First-principles data

Task: estimate the r2SCAN+rVV10//rev-vdW-DF2 result for the reaction Ru(C6H6)* → Ru* + C6H6* on Al-terminated RuAl(100) (remark: this method puts whole depositions too far uphill).
Answer: reaction energy for separately adsorbed reactants and products 1.58 eV

Q: What does r2SCAN+rVV10//rev-vdW-DF2 give for BN(CH3)2(ads) → N(CH3)2(ads) + B(ads) on the Mo(111) surface (remark: not checked against measurements)?
A: The reaction energy for separately adsorbed reactants and products is 0.11 eV.

Q: What does r2SCAN+rVV10//rev-vdW-DF2 give for the reaction Ni(EtCp)* + O* → Ni* + cyclo[C(CH2CH3)(O)CHCHCHCH]* on Ni(111) (remark: this method puts whole depositions too far uphill)?
A: The reaction energy for separately adsorbed reactants and products is 1.29 eV.

Task: estimate the RPBE//r2SCAN+rVV10 result for the reaction NMe3 → C3H8N* + H* (by C-H scission, on the surface's metal atoms; NMe3 = trimethylamine) on bare TiN(100) surface (1.16 nm² supercell) (remark: not checked against measurements).
Answer: reaction energy before product desorption, relative to the separated reactants 1.13 eV

Task: estimate the optB88-vdW//rev-vdW-DF2 result for the reaction CH3C(CH)(CH3)NH2* + O* → CH3C(C)(CH3)NH2* + OH* on the Ru(0001) surface (remark: not checked against measurements).
Answer: reaction energy for separately adsorbed reactants and products 0.19 eV

Task: estimate the r2SCAN+rVV10 result for the reaction N-H* + Ru(tmm)(CO)3 → N-Ru(CO)3(tmm·H)* (Ru(tmm)(CO)3 = tricarbonyl(trimethylenemethane)ruthenium) at a full inhibitor layer of 2,2,6,6-tetramethyl-3,5-heptanedione (enol) (bound by Hthd + NH2* → C11H19O2* + NH3; 1.7 per nm²), less one molecule per cell, on amorphous Si3N4 with 4.3 NH2 and 4.3 NH per nm² (1.16 nm² cell) (remark: not checked against measurements; its edge-sharing tetrahedra may be unusually reactive; one patch of a glass that a learned potential made; the reference layer relaxed to a lower form; the slab has a lower form).
Answer: reaction energy before product desorption, relative to the separated reactants -0.13 eV

Q: What does r2SCAN+rVV10//rev-vdW-DF2 give for CH3NC(CH3)NC(ads) → CH2NC(CH3)NC(ads) + H(ads) on the Rh(111) surface (remark: not checked against measurements; the slab's lower magnetic state isn't used)?
A: The reaction energy for separately adsorbed reactants and products is -0.28 eV.

Q: What does RPBE//rev-vdW-DF2 give for the reaction Al(CH3CH(CH2)CH3)2(acac)* → Al(CH3CH(CH2)CH3)2* + acac* on Al-terminated θ-CuAl2(001) (acac: acetylacetonate) (remark: this method puts whole depositions too far uphill; the surface itself rearranges)?
A: The reaction energy for separately adsorbed reactants and products is 0.11 eV.

Task: estimate the optB88-vdW//rev-vdW-DF2 result for Mo–Cl bond scission in MoCl* to give Mo* and Cl* on Si-terminated hexagonal MoSi2(10-11) (remark: this method puts whole depositions too far uphill).
Answer: reaction energy for separately adsorbed reactants and products 0.71 eV

Q: What does rev-vdW-DF2 give for the elementary step SiFI2* → SiI2* + F* on the Ru/Si-terminated (110) surface of RuSi in the CsCl structure type (remark: not checked against measurements)?
A: The reaction energy for separately adsorbed reactants and products is 1.12 eV.

Q: What does rev-vdW-DF2 give for the chlorination of Al(C2H5)2* to Al(C2H5)2Cl* by adsorbed scandocene chloride leaving Cp2Sc* on the Al/Sc-terminated (111) face of Al3Sc (remark: this method puts whole depositions too far uphill)?
A: The reaction energy for separately adsorbed reactants and products is 0.06 eV.

Q: What does optB88-vdW//rev-vdW-DF2 give for the reaction Ti(CH3CH(CH3)O)* + H* → Ti* + CH3CH(CH3)OH* on Al-terminated γ-TiAl(110) (remark: this method puts whole depositions too far uphill)?
A: The reaction energy for separately adsorbed reactants and products is 1.92 eV.

Q: What does r2SCAN+rVV10 give for the reaction [CH3O3S]* + Hf(NMe2)4 → NMe2* + [CH3O3S]Hf(NMe2)3* (Hf(NMe2)4 = tetrakis(dimethylamido)hafnium) at a full inhibitor layer of methanesulfonic acid (bound by MeSO3H + OH* → CH3SO3* + H2O; 4.2 per nm²), less one molecule per cell, on amorphous HfO2 with 6.7 OH per nm² (1.19 nm² cell) (remark: not checked against measurements; in the adsorbed product the ligand only bridges to the surface; one patch of a glass that a learned potential made; the reference layer relaxed to a lower form)?
A: The reaction energy before product desorption, relative to the separated reactants is -0.71 eV.

Q: What does RPBE//r2SCAN+rVV10 give for the etch step *Al + *Cl → AlCl(g) (the Al is an adatom, and takes Cl from the terrace) on NiAl(110) surface carrying 1.1 Cl atoms per nm² on its terrace (0.92 nm² surface cell) (remark: not checked against measurements)?
A: The energy change of reaction through to fully separated products is 0.45 eV, the ΔE_r for forming the adsorbed products, before they desorb is -1.52 eV and the desorption energy of the volatile product is 1.97 eV.

Task: estimate the optB88-vdW//rev-vdW-DF2 result for the decomposition of adsorbed Mo(NH3)Cl4 to adsorbed MoCl4 and NH3 over the Mo/N-terminated (001) surface of β-Mo2N (remark: this method puts whole depositions too far uphill; the program warned about an electronic state).
Answer: reaction energy for separately adsorbed reactants and products -0.28 eV

Task: estimate the r2SCAN+rVV10//rev-vdW-DF2 result for the reaction Ni(Me-amd)* → Ni* + Me-amd* on Ni/Si-terminated NiSi(111) (Me-amd: N,N'-dimethylacetamidinate) (remark: this method puts whole depositions too far uphill).
Answer: reaction energy for separately adsorbed reactants and products -0.13 eV

Q: What does r2SCAN+rVV10//rev-vdW-DF2 give for the SiCl2SiCl3* → SiCl3* + SiCl2* reaction on silicon-terminated PtSi(011) (axes b < a < c) (remark: not checked against measurements)?
A: The reaction energy for separately adsorbed reactants and products is -0.56 eV.

Q: What does optB88-vdW//rev-vdW-DF2 give for the reaction CH3CH* → CH3* + CH* on W(110) (remark: not checked against measurements)?
A: The reaction energy for separately adsorbed reactants and products is -0.97 eV.

Q: What does rev-vdW-DF2 give for the reaction Co(CH3C(O)CHC(CH2)O)* → Co* + CH3C(O)CHC(CH2)O* on Al/Co-terminated CoAl(110) (remark: this method puts whole depositions too far uphill; the program warned about an electronic state)?
A: The reaction energy for separately adsorbed reactants and products is -0.03 eV.

Task: estimate the ωB97M-V//r2SCAN+rVV10 result for the reaction [C2H5O]* + Mo(NtBu)2(NMe2)2 → NMe2* + [C2H5O]Mo(NtBu)2(NMe2) (Mo(NtBu)2(NMe2)2 = bis(tert-butylimido)bis(dimethylamido)molybdenum) at a full inhibitor layer of ethanol (bound by EtOH + OH* → C2H5O* + H2O; 5.4 per nm²), less one molecule per cell, on amorphous Al2O3 surface bearing 7.2 OH groups per nm² (1.11 nm² supercell) (remark: not checked against measurements; in the adsorbed product the ligand only bridges to the surface; one patch of a glass that a learned potential made; the slab has a lower form).
Answer: reaction energy before product desorption, relative to the separated reactants 0.00 eV

Task: estimate the r2SCAN+rVV10 result for the etch step (*Ge)3GeCl + H(g) → (*Ge)2GeHCl + *Ge• (H• breaking the Ge-Ge back bond) on Ge(111):Cl with one Cl per top Ge (1.25 nm² surface cell) (remark: not checked against measurements; its electronic state is in doubt).
Answer: reaction energy relative to the separated reactants -0.72 eV

Task: estimate the r2SCAN+rVV10//rev-vdW-DF2 result for the cleavage of adsorbed HCO into adsorbed CO and one H adatom on the Si-terminated (021) face of TiSi2 in the C49 structure (lattice constants ordered a < c < b) (remark: not checked against measurements).
Answer: reaction energy for separately adsorbed reactants and products -0.03 eV

Q: What does rev-vdW-DF2 give for the surface dissociation step HCHO* + * → HCO* + H* on Co/Si-terminated CoSi(100) (remark: not checked against measurements)?
A: The reaction energy for separately adsorbed reactants and products is 0.14 eV.

Task: estimate the RPBE//rev-vdW-DF2 result for scission of surface-bound CCN into surface-bound CN and a carbon adatom on Ir(211) (remark: not checked against measurements).
Answer: reaction energy for separately adsorbed reactants and products -0.49 eV

Task: estimate the r2SCAN+rVV10//rev-vdW-DF2 result for the elementary step C2H4_ad → 2 CH2_ad on Al-terminated Al3Ti(110) (remark: not checked against measurements).
Answer: reaction energy for separately adsorbed reactants and products -0.32 eV

Task: estimate the rev-vdW-DF2//r2SCAN+rVV10 result for the etch step (*Ge)GeH3 + H(g) → *Ge• + GeH4(g) (H• breaking the last Ge-Ge back bond; once the site has reacted with 2 H2) on Si0.5Ge0.5(100)-(2×1), with one H on each dimer atom (1.22 nm² surface cell) (remark: not checked against measurements; its electronic state is in doubt; one random arrangement of the alloy).
Answer: energy of reaction from the isolated reactants to the adsorbed products, without desorption -1.82 eV and desorption energy of the volatile product 0.24 eV

Q: What does RPBE//r2SCAN+rVV10 give for the reaction PH3(g) → PH2* + H* (dissociative adsorption) at facing atoms of two dimer rows (bare Si and bare Si) on clean Si(001)-2×1 (2.36 nm² cell) (remark: not checked against measurements; a state with two lone dangling bonds may have a lower, spin-polarized form)?
A: The reaction energy from separated reactants to product is -1.36 eV.

Q: What does r2SCAN+rVV10//rev-vdW-DF2 give for MoO2Cl2* + Si* → MoO2Cl* + SiCl* on Si-terminated Mo3Si(110) (remark: this method puts whole depositions too far uphill)?
A: The reaction energy for separately adsorbed reactants and products is -0.08 eV.

Q: What does r2SCAN+rVV10//rev-vdW-DF2 give for scission of surface-bound CC(O)CHCO into surface-bound OCCHCO and a carbon adatom on Co(0001) (remark: not checked against measurements)?
A: The reaction energy for separately adsorbed reactants and products is 0.21 eV.

Task: estimate the rev-vdW-DF2 result for the ring-opening step cyclo[CCCHCHCH]* → CHCHCHCC* on the Al-terminated Al3Ta(110) surface (remark: not checked against measurements).
Answer: reaction energy for separately adsorbed reactants and products 0.20 eV

Q: What does rev-vdW-DF2 on r2SCAN+rVV10 geometries give for the reaction Si-O + NH3 → Si-NH2 + H-O of one molecule with one Si-O bond in organosilicate glass (SiCOH) with CH2 as a quarter of its bridges (modelled as Si32C16O48H32) (at one 1.62 Å bond picked for a low product, with the attacked Si bonded to 4 O, and the leaving O to 2 Si at an angle of 131° to the bond) (remark: the same calculation in r2SCAN+rVV10 missed its lab check on reaction energies; the glass is a bond-switching model)?
A: The reaction energy relative to the gas-phase molecule and the pristine glass (negative = exothermic) is 0.12 eV.

Q: What does r2SCAN+rVV10 give for the reaction C5H9O2* + H* → tBuCOOH at a full inhibitor layer of pivalic acid (bound by tBuCOOH + OH* → C5H9O2* + H2O; 2.8 per nm²) on amorphous SiO2 surface bearing 4.1 OH groups per nm² (1.45 nm² supercell) (remark: this method missed its lab check on layers' densities and losses; one patch of a glass that a learned potential made; the slab has a lower form)?
A: The energy of reaction to the adsorbed products is 1.23 eV, the ΔE_r (gaseous product desorbed) is 2.06 eV and the E_des of the gaseous product is 0.83 eV.